First-principles data

We ran r2SCAN on calcium silver indium fluoride (CaAg$_2$InF$_8$) (P2/m) and found that its electric field gradient V$_{zz}$ at In is 9.14 ×10²¹ V/m², its asymmetry parameter η of the In EFG tensor is 0.96, its In NQCC (absolute value) is 171 MHz and its In NQR frequency ν$_{NQR}$ (highest line) is 26.2 MHz.